Computed values

Compound	Space group	Theory	Average volume per atom [Å³ per atom]
Sc6Al2C	Fm-3m	r2SCAN meta-GGA	20
Ba3Pd2	R-3	r2SCAN meta-GGA	36
La2Pt3GeSi4	P-4m2	r2SCAN meta-GGA	18
AlAu4Ti3	I4/mmm	r2SCAN meta-GGA	17